Calculated properties

At the GGA-PBE level, the FeB-type TiSi(001) surface (5.0 Å thick film) shows an electron work function of 4.3 eV.